Simulation summary

- TaNO (I41md): DFT-PBEsol lowest Γ-point phonon frequency excluding acoustic modes (imaginary reported as negative) 96.34 cm⁻¹, average κL at 300 K 12.29 W m⁻¹ K⁻¹, lattice contribution to the thermal conductivity normal to the c axis at 300 K 15.36 W m⁻¹ K⁻¹, Tr(κL)/3 at 300 K with zero isotopic mass variance 12.29 W m⁻¹ K⁻¹
- rubidium hexachlorohafnate (Rb2HfCl6) (P-3m1): DFT (r2SCAN) atomic volume 29 Å3/atom
- fcc palladium, +3.6% axial strain in the [110] direction: DFT-PBEsol resistivity ρ at 300 K 8 μΩ·cm; vs measured: unstrained Pd (Fm-3m): resistivity = 11 μΩ cm (bulk value)
- ScCu4Cd (F-43m): DFT (LDA) average DOS within approximately ±0.2 eV of the Fermi level 0.489 states/eV per atom